Simulation summary

- wurtzite AlN, nearest-neighbor V_N–S_N pair, charge -2: r²SCAN (remark: such values missed their lab check, which had only other elements) initial-state Al 2p core-level binding energy shift relative to the pristine crystal for an atom 3.6 Å from the defect center -0.41 eV
- corundum (Al2O3), nearest-neighbor H_i–Y_Al pair, charge +1: r²SCAN (remark: such values missed their lab check, which had only other elements) initial-state Al 2p ΔBE referenced to the defect-free host (1 atom, distance to defect center 2.1 Å, algebraic minimum over 2 nonequivalent sites at that distance) 0.50 eV, Al 2p BE(defective) − BE(pristine), initial state only, single atom, higher-valued of 2 kinds of site at 2.1 Å from the defect centre 0.60 eV, initial-state Al 2p core-level binding energy shift relative to the pristine crystal for an atom 2.7 Å from the defect center 0.60 eV, initial-state Al 2p core-level binding energy shift relative to the pristine crystal for an atom 3.9 Å from the defect center 0.37 eV